First-principles data

La-Co-In compound La7Co2In3 in Cmmm by DFT-r2SCAN => average Bader charge of La 1.02 e, average Bader charge of Co -1.33 e, average Bader charge of In -1.49 e
Y6Sb5Te in C2/m by r²SCAN+rVV10 => Y–Sb nearest-neighbor distance 3.04 Å, Y–Te nearest-neighbor distance 3.13 Å